DFT results

compound & symmetry & system & theory & result \\
\hline
U2Co3Si & P63/mmc & - & r2SCAN & magnetic moment per atom 0.39 μB per atom \\
tetragonal Al$_{2}$RuMo$_{5}$ & P$\bar{4}$m2 & neutral Al-on-Mo antisite ($\mathrm{Al_{Mo}}$) (site 1 of 2), vs. pure elements, 32 atoms/cell & PBEsol & ΔE$_{f}$ -0.20 eV \\